Simulation summary

## Sn2Pb3SSe4 (space group I4/mmm), neutral missing lead atom (VPb) (next to 4 S and 2 Se), 30-atom host supercell, chemical potentials taken from the elemental phases
SevenNet-0 (machine-learned potential) results
defect formation enthalpy ΔH_f: 1.1 eV

## V2MoB6 (space group P6/mmm), Mn substituting for V, 1 in 6
r2SCAN results
density of states N(E) averaged over approximately E_F ± 0.4 eV: 0.378 states/eV per atom
near-E_F spin polarization: 4.29 %
net magnetic moment of the simulation cell (spin only): 3.762 μB
largest atomic spin magnetic moment: 3.305 μB